Simulation summary

Sr2Ag3ZnSn4 [P-4m2] | DFT-r2SCAN | C44: 9.9 GPa
Ta5Mo4Co [P4/mmm] | DFT-r2SCAN | C44: 50.0 GPa
MgZnGa5 [P4/mmm] | DFT-r2SCAN | C44: 3.9 GPa
C15 Laves phase GdRu2 [Fd-3m] | DFT-r2SCAN | C44: 27.7 GPa
MnFe2Al3 [Pmmm] | DFT-r2SCAN | C11: 296 GPa | C12: 94.4 GPa | C13: 2.8 GPa | C22: 167 GPa | C23: 93.6 GPa | C33: 295 GPa
CaY3 [P-6m2] | DFT-r2SCAN | C33: 75.3 GPa
SrCuGe2 [Cmcm] | DFT-r2SCAN | C66: 21.8 GPa
Y2Ti2Ge2N [I4/mmm] | DFT-r2SCAN | C11: 217 GPa | C12: 78.2 GPa | C13: 50.6 GPa | C33: 206 GPa | C66: 100 GPa
SrRhPdSb2 [P4/nmm] | DFT-r2SCAN | C66: 27.2 GPa
Sc3Zr3FeBi2 [P-62m] | DFT-r2SCAN | C33: 101 GPa
TiNb3 [Fm-3m] | DFT-r2SCAN | C44: 13.0 GPa
AuSb2S2 [P2_1/m] | r2SCAN+rVV10 | C22: 75.1 GPa